Computed values

Q: What does WC give for cubic MnIrCoGe (F$\bar{4}$3m) (at 3 GPa)?
A: The electronic DOS in a window of about ±0.2 eV centered on the Fermi energy is 0.271 states/eV per atom, the ⟨v$_{F}$⟩ is 5.642 10⁵ m/s, the spin polarization ratio near the Fermi energy is 97.91 % and the maximum local spin moment is 3.246 μB.

Task: estimate the DFT (LDA) result for B2 CoSi.
Answer: electronic DOS in a window of about ±0.2 eV centered on the Fermi energy 1.019 states/eV per atom, ⟨v$_{F}$⟩ 2.559 10⁵ m/s, spin polarization ratio near the Fermi energy -25.87 % and maximum local spin moment 0.183 μB

Task: estimate the DFT-r2SCAN result for Ti3WPd2 (Cmmm).
Answer: electronic DOS in a window of about ±0.2 eV centered on the Fermi energy 0.907 states/eV per atom

Measurements on unstrained VPt3 (phase not stated) find an ordered moment of 1 μB (for V, 1.7 K, atomically ordered).
Task: estimate the GAM result for VPt3 (Pm-3m) (+3% uniaxial strain along [001]).
Answer: electronic DOS in a window of about ±0.2 eV centered on the Fermi energy 1.251 states/eV per atom, ⟨v$_{F}$⟩ 2.180 10⁵ m/s, spin polarization ratio near the Fermi energy 75.98 %, maximum local spin moment 1.617 μB, E$_{strain}$ 7.864 meV per atom and uniaxial stress (+ tensile, − compressive) 5.714 GPa

Q: What does DFT (LDA) give for tetragonal NiPtAl$_{2}$ (P4/mmm)?
A: The electronic DOS in a window of about ±0.2 eV centered on the Fermi energy is 0.416 states/eV per atom and the ⟨v$_{F}$⟩ is 6.604 10⁵ m/s.

Task: estimate the DFT-r2SCAN result for Ta4WTi (P4/mmm).
Answer: electronic DOS in a window of about ±0.2 eV centered on the Fermi energy 1.381 states/eV per atom, isotropically averaged Drude plasma energy 6.628 eV, basal-plane Drude plasma energy ħω_p 7.165 eV, unscreened plasma frequency along c 5.397 eV, (ρλ)_avg over directions 5.631 10⁻¹⁶ Ω m² and basal-plane ρλ 4.745 10⁻¹⁶ Ω m²

Task: estimate the r2SCAN+D3(BJ) result for monoclinic ordered Zr$_{0.5}$Ti$_{0.5}$Te$_{2}$ (C2/m) (at 3 GPa).
Answer: electronic DOS in a window of about ±0.2 eV centered on the Fermi energy 0.327 states/eV per atom

Task: estimate the DFT-HSE06 result for trigonal Pt$_{3}$Ag$_{2}$Cu (P$\bar{3}$m1) (+2% uniaxial strain along [11-20], other dimensions held).
Answer: electronic DOS in a window of about ±0.2 eV centered on the Fermi energy 0.319 states/eV per atom, E$_{strain}$ 5.560 meV per atom and uniaxial stress (+ tensile, − compressive) 5.816 GPa